{"compound": "α-tin monoxide", "space_group": "P4/nmm", "system": "(H_i + v_Sn) complex, charge -1, C1 but nearly Cs symmetry, atom: the defect's H, with 1 O as neighbours", "method": "DFT-r2SCAN", "H...O separation to the closest acceptor toward which the O-H bond is directed [Å]": 2.35, "D···A distance (O–H···O, nearest acceptor faced by the bond) [Å]": 2.76, "O-H···O angle to the nearest acceptor that the O-H bond points toward [degrees]": 104}